Calculated properties

Within HSE06 hybrid DFT, Mn2TeCl2 (I-4m2) is found to have a theoretical Eg^dir of 3.51 eV.
Within r2SCAN meta-GGA, the Nb-Ir-Zn compound NbIr2Zn (I4/mmm) is found to have a volumetric mass density of 15.17 g/cm³, an atomization energy per atom of 6.11 eV/atom and a density of states at the Fermi energy of 0.313 per eV per atom.
Within r²SCAN+rVV10, Be3N2 (P63/mmc) is found to have a net spin moment of 0.0 μB/atom.
Within r2SCAN meta-GGA, AgBiNaO6Sn (C2) is found to have a shear modulus of elasticity of 33.5 GPa and a modulus of elasticity of 85.6 GPa.
Within r2SCAN meta-GGA, Mo9Si (molybdenum silicide) (C2/m) is found to have a theoretical bandgap energy of 0.0 eV.
Within the RPA on formation and cohesion (on r²SCAN's orbitals), lithium scandate (LiScO2) (Pnma) is found to have a RPA atomization energy per atom of 5.81 eV/atom and an ACFDT-RPA formation energy of -3.24 eV/atom.
Within r2SCAN meta-GGA, the (11-20) facet of niobium nitride (NbN) (P-62m) is found to have a γ_surf of 2.8 J/m2.
PSbV (C2/m) was studied in r²SCAN+rVV10, where its atomic volume equals 18 A^3/atom.
YAgS2 (yttrium silver sulfide) (R-3m) was studied in r2SCAN meta-GGA, where its ΔEf equals -1.5 eV/atom.
The (001) facet of LaMoO3 (lanthanum molybdenum oxide) (Pnma) was studied in r2SCAN meta-GGA, where its γ_surf equals 1.5 J/m2.
The (10-10) facet of Be3S5Si (P6_3mc) was studied in r2SCAN meta-GGA, where its γ_surf equals 0.1 J/m2.
The (11-20) facet of Mn3VTe4 (manganese vanadium telluride) (P6_3/mmc) was studied in r²SCAN+rVV10 (remark: perhaps lowered by a distortion), where its γ_surf equals 0.8 J/m2.
Sc2SnB2 (scandium tin boride) (Cmmm) (no spin) was studied in r2SCAN meta-GGA, where its atomic volume equals 16 A^3/atom.
Within AFQMC on cohesion (against r²SCAN), chalcopyrite copper aluminum disulfide (I-42d) is found to have an AFQMC correction to the cohesive energy of 0.02 eV/atom.
Within r2SCAN meta-GGA, Gd2Zn2O5 (gadolinium zinc oxide) (Pna2_1) is found to have an atomic volume of 14 A^3/atom.
K4Ti2ZnAs4 (potassium titanium zinc arsenide) (P-42m) was studied in r2SCAN meta-GGA, where its ΔEf equals -0.6 eV/atom.
Within r2SCAN meta-GGA, the Hf-Mo-Ru compound HfMoRu (P4mm) is found to have a volumetric mass density of 12.63 g/cm³, an atomization energy per atom of 6.59 eV/atom and a density of states at the Fermi energy of 0.298 per eV per atom.
Within r2SCAN meta-GGA, the (100) surface of ZrTi3CrMn3Fe4 (Cm) is found to have a γ_surf of 2.4 J/m2.
CrV3O6 (Ia-3) was studied in r²SCAN+U, where its theoretical Eg^dir equals 0.93 eV.
Within r2SCAN meta-GGA, VCrGe2 (vanadium chromium germanide) (Pnma) (no spin) is found to have a volumetric mass density of 7.01 g/cm³, an atomization energy per atom of 4.00 eV/atom and a density of states at the Fermi energy of 0.674 per eV per atom.
Within r2SCAN meta-GGA, Al2MnO2Ru3Zr6 (P4mm) is found to have a ΔEf of -1.2 eV/atom.
Ti2VO5 (titanium vanadium oxide) (C2/c) was studied in r²SCAN+U, where its atomic volume equals 11 A^3/atom.
The (100) surface of Ca2PdWO6 (P21/c) was studied in r2SCAN meta-GGA, where its γ_surf equals 1.0 J/m2.
The (41-50) surface of KClF6 (R-3) was studied in r2SCAN meta-GGA, where its γ_surf equals 0.1 J/m2.
Within r2SCAN meta-GGA, B2O3 (Pbcn) is found to have a shear modulus of elasticity of 171 GPa and a modulus of elasticity of 380 GPa. In experiments on B2O3 (amorphous), the shear modulus is 7 GPa and the Young's modulus is 17.4 GPa (293 K).
FeO6Si2Sr (Ama2) was studied in r²SCAN+U, where its ΔEf equals -2.9 eV/atom.
Within r²SCAN+rVV10, Bi2GaSnTe6 (bismuth gallium tin telluride) (P2_1/m) is found to have a volumetric mass density of 6.81 g/cm³, an energy relative to the most stable decomposition products of 27 meV atom⁻¹, an atomization energy per atom of 2.93 eV/atom and a density of states at the Fermi energy of 0.22 per eV per atom.
Within a learned potential, on a structure that the potential relaxed and DFT didn't, Co2Pd11In3S2 (I4/mmm) is found to have a MLIP-relaxed volume (no DFT relaxation) of 14.87 A^3/atom, a MLFF formation energy E_form of the MLFF-optimised structure without DFT re-optimisation of -0.432 eV/atom and a MLP-predicted formation energy with respect to competing phases for a structure relaxed by the MLP only, without DFT of 56 meV atom⁻¹.
BeV2O6 (beryllium vanadium oxide) (P4_32_12) was studied in HSE06 hybrid DFT, where its ΔEf equals -2.5 eV/atom.
Within r²SCAN+rVV10, CF6Fe2O2 (Ima2) is found to have an atomic volume of 13 A^3/atom.
GeO7RuTe (P2_1/c) was studied in r²SCAN+rVV10, where its largest local moment equals 0.93 μB, its μ0M equals 0.00 T and its ferromagnetic stabilization energy relative to the lowest competing magnetic order equals -193.4 meV per magnetic atom.
Within r2SCAN meta-GGA, Cu2GeO5 (P-1) is found to have an energy relative to the most stable decomposition products of 69 meV atom⁻¹ and an atomization energy per atom of 4.24 eV/atom.